Computed values

- ReTc₃ intermetallic [Pm3̄n], (1 1 1) face: PBEsol surface energy 3.2 J/m2
- Mn₂Fe₂Co intermetallic [R3m], (101̄0) face: r2SCAN surface energy 2.2 J/m2